First-principles data

## Zn₄MgO₅ in No. 119, P = 2.5 GPa
SCAN results
average electron effective mass: 0.23 m_e

## Al7As2Sb5 in R3m
GGA-PBE results
average electron effective mass: 0.09 m_e

## Al2NP in P-6m2
rVV10 results
average electron effective mass: 0.16 m_e

## SnZrCa₂O₆ in No. 25
GGA-PBEsol results
average electron effective mass: 0.41 m_e

## MgSnSeTe in No. 156, at the lattice parameters of PbMgSeTe
GLLB-SC results
average electron effective mass: 0.41 m_e

## Li2TaAsO6 in R3
PW91 results
average electron effective mass: 0.72 m_e

## AlBiO₃ in No. 160
WC results
average electron effective mass: 1.32 m_e

## orthorhombic SnSe in No. 62, uniaxially strained by +0.5% along [100]
optB88-vdW results
remark: doubtful: the k-points may have missed a band edge, or a crossing of bands
average electron effective mass: 0.22 m_e

## Ge₅SnN₈ in No. 6, +1% (100) biaxial strain, out-of-plane dimension fixed
r²SCAN results
average electron effective mass: 0.22 m_e

## Y2ZrN2S2 in P-6m2
vdW-DF-cx results
average electron effective mass: 0.65 m_e

## SnCd₂GeO₆ in No. 146, (0001) plane strained biaxially by +1%
GGA-PBE results
average electron effective mass: 0.13 m_e

## PbTiBa₂O₆ in No. 38, (100) plane strained biaxially by +2.4%
GGA-PBE results
average electron effective mass: 0.81 m_e